First-principles data

r²SCAN+rVV10 predicts that the reaction O-H* + SiMe2(NMe2)2 → O-SiMe2(NMe2)* + HNMe2 (first ligand exchange) on α-cristobalite SiO2(101) surface with a single-silanol density of 4.9 nm⁻² (lateral cell area of 1.63 nm²) (remark: not checked against measurements) has a binding energy before reaction (negative if bound) of -1.00 eV, a reaction energy ΔE, separated reactants → separated products of -0.97 eV and an overall reaction energy at the best site found, separated reactants to separated products of -1.34 eV.

r²SCAN+rVV10 predicts that the etch step (*Si)3Si• + SF6(g) → (*Si)3SiF + SF5(g) (the dangling bond taking F from SF6) on H-terminated Si(111) (one H per surface Si atom) (1.15 nm² slab model) (remark: not checked against measurements) has a binding energy of the reactant to the surface (negative if bound) of -0.19 eV, an overall reaction energy (isolated reactants to isolated products) of -1.52 eV, a reaction energy from separated reactants to adsorbed products of -1.78 eV and an energy required to desorb the volatile reaction product of 0.26 eV.

r²SCAN+rVV10 gives the etch step (*N)2SnF2 + HCl(g) → (*N)SnClF2 + *NH (HCl breaking the Sn-N back bond; once the site has reacted with 1 HF; Sn in place of the reacting Si atom; the site also has a dative bond to *NH2) on (0001)-oriented β-Si3N4 covered by NH2 and NH species at respective areal densities of 6.0 and 6.0 per nm² (1.50 nm² slab model) (remark: not checked against measurements; a lower adsorbed state, with the proton already passed, may exist; a proton is already shared or passed in the adsorbed state) a binding energy of the reactant to the surface (negative if bound) of -1.02 eV.

ωB97M-V//r²SCAN+rVV10 gives the reaction AsH2C(CH3)3(g) → AsHC(CH3)3* + H* (dissociative adsorption) at the two atoms of one dimer (bare Ge and bare Ge) on Si(001)-(2×1) with all other surface sites capped by H (lateral cell area of 2.36 nm²) (remark: not checked against measurements) a binding energy before reaction (negative if bound) of -1.34 eV and an energy of reaction, from isolated reactants to product of -2.31 eV.

HSE06-D3(BJ)//r²SCAN+rVV10 predicts that the reaction O-H* + AlMe2Cl → O-AlMeCl* + CH4 (first ligand exchange) on hydroxylated monoclinic HfO2(-111), with 2.3 terminal OH and 2.3 bridging OH per nm² (lateral cell size 1.31 nm²) (remark: not checked against measurements) has an initial-state adsorption energy ΔE_ads (negative if energetically favourable) of -2.70 eV, an overall reaction energy ΔE (isolated reactants → isolated products) of -3.57 eV, a reaction energy ΔE at the best site sampled, with reactants and products at infinite separation of -3.74 eV, a reaction energy from isolated reactants to adsorbed products (before desorption) of -3.70 eV and an energy cost of releasing the product molecule from the surface into the gas phase of 0.14 eV.